DFT results

## low-density a-InGaZnO₄ model with ρ = 5.53 g·cm⁻³, Ga atom (neighbours O at 1.82, 1.84, 1.84 and 1.88 Å; nearest metal In at 2.93 Å), sample 1, generated by quenching, no defect introduced
r2SCAN results
remark: not checked against measurements; a learned potential made the glass
initial-state Ga 1s core-level shift (CLS) from the mean Ga binding energy in the defect-free film: -0.02 eV